{"formula": "tetragonal C3Hf2Zr(110) slab", "sg": "I4/mmm", "case": "4.6 Å film", "xc": "HSE06", "calculated band gap [eV]": 0.0}
{"formula": "Sr3SnTe4", "sg": "Pmm2", "xc": "HSE06", "calculated band gap [eV]": 1.3}
{"formula": "orthorhombic ordered TaMo0.5W0.5Ir3Co3", "sg": "Imm2", "xc": "HSE12", "calculated band gap [eV]": 0.0}
{"formula": "tetragonal AlFe5Ti4(110) slab", "sg": "P4/mmm", "case": "8.2 Å film", "xc": "r2SCAN", "remark": "doubtful", "calculated band gap [eV]": 0.0}
{"formula": "monoclinic ordered In2Al0.5Ga2.5As4Bi", "sg": "C2", "xc": "optB88-vdW", "calculated band gap [eV]": 0.0}
{"formula": "tetragonal AgGd2Zn(110) slab", "sg": "P4/mmm", "case": "10.1 Å film", "xc": "HSE06", "calculated band gap [eV]": 0.0}
{"formula": "rhombohedral Ir2PdY4(10-11) slab", "sg": "R-3m", "case": "8.2 Å film", "xc": "HSE06", "calculated band gap [eV]": 0.0}
{"formula": "monoclinic ordered CdS0.75Te0.25(010) slab", "sg": "Cm", "case": "8.5 Å film", "xc": "HSE06", "calculated band gap [eV]": 2.5}
{"formula": "avogadrite (potassium fluoroborate)", "sg": "Pnma", "xc": "LDA", "calculated band gap [eV]": 7.7}
{"formula": "Co2Zn2Ga", "sg": "P4/mbm", "case": "(100) surface, 5.9 Å film", "xc": "PBEsol", "calculated band gap [eV]": 0.0}
{"formula": "Zr6ZnSb2", "sg": "P-62m", "xc": "PBEsol", "calculated band gap [eV]": 0.0}
{"formula": "monoclinic ordered In0.75Ga0.25Te0.5Se0.5", "sg": "Pm", "xc": "LDA", "remark": "doubtful: the result may owe much to the strain of another method's geometry", "calculated band gap [eV]": 0.2}
{"formula": "TaSn2S6", "sg": "C2/m", "case": "sheet, 2 layers", "xc": "HSE06+D3(BJ)", "calculated band gap [eV]": 0.0}
{"formula": "triclinic Cl2Li(100) slab", "sg": "P-1", "case": "14.0 Å film", "xc": "SG4", "calculated band gap [eV]": 2.7}
{"formula": "MgSnSi2O6", "sg": "C2/c", "case": "(001) surface, 10.3 Å film", "xc": "rev-vdW-DF2", "calculated band gap [eV]": 2.8}
{"formula": "hexagonal CaGe3V(10-10) slab", "sg": "P6_3/mmc", "case": "21.3 Å film", "xc": "HISS", "calculated band gap [eV]": 0.0}
{"formula": "monoclinic BiGa2In6(100) slab", "sg": "C2/m", "case": "9.6 Å film", "xc": "HISS+SOC", "calculated band gap [eV]": 0.0}
{"formula": "rhombohedral Nb4W3(0001) slab", "sg": "R-3m", "case": "13.0 Å film", "xc": "r²SCAN+SOC", "calculated band gap [eV]": 0.0}
{"formula": "TiNbMo4Ru2", "sg": "R-3m", "xc": "HSE06", "calculated band gap [eV]": 0.0}
{"formula": "SnSe2", "sg": "R-3m", "case": "sheet, 5 layers", "expt.": "bulk SnSe2 (phase not stated): band gap 1.0 eV (indirect, bulk)", "xc": "HSE06+D3", "calculated band gap [eV]": 1.2}
{"formula": "cristobalite-type germania", "sg": "P4_12_12", "expt.": "GeO2 (amorphous): optical gap 5.63 eV", "xc": "HSE06", "calculated band gap [eV]": 5.5}
{"formula": "Mg2PdBi", "sg": "P4/mmm", "xc": "PBEsol", "calculated band gap [eV]": 0.0}
{"formula": "LaCoZn", "sg": "P-62m", "case": "(10-10) surface, 18.2 Å film", "xc": "HSE06", "calculated band gap [eV]": 0.0}
{"formula": "monoclinic ScTe3Y(010) slab", "sg": "P2_1/m", "case": "8.4 Å film", "xc": "PBEsol", "calculated band gap [eV]": 0.9}
{"formula": "tetragonal PtRh4(101) slab", "sg": "I4/m", "case": "9.7 Å film", "xc": "HSE06", "calculated band gap [eV]": 0.0}
{"formula": "tetragonal CuFeSb(100) slab", "sg": "P4/nmm", "case": "9.6 Å film", "xc": "HSE06", "calculated band gap [eV]": 0.0}
{"formula": "orthorhombic Co2NbSb2Sc(010) slab", "sg": "Pmn2_1", "case": "8.4 Å film", "xc": "PBEsol", "remark": "doubtful: the gap is so narrow that the bands may be crossed or inverted", "calculated band gap [eV]": 0.1}
{"formula": "rhombohedral AgBaZn2(11-20) slab", "sg": "R3m", "case": "6.7 Å film", "xc": "HISS", "calculated band gap [eV]": 0.0}
{"formula": "rhombohedral F6MnSr(11-20) slab", "sg": "R-3m", "case": "10.7 Å film", "xc": "PBEsol", "calculated band gap [eV]": 1.8}
{"formula": "ZrAuIn", "sg": "F-43m", "case": "(110) surface, 15.9 Å film", "xc": "r²SCAN+SOC", "calculated band gap [eV]": 0.0}
{"formula": "tetragonal CoCuPt(100) slab", "sg": "I4mm", "case": "5.3 Å film", "xc": "HSE06", "calculated band gap [eV]": 0.0}
{"formula": "tetragonal RuTa5(110) slab", "sg": "P4/mmm", "case": "11.3 Å film", "xc": "BLYP", "calculated band gap [eV]": 0.0}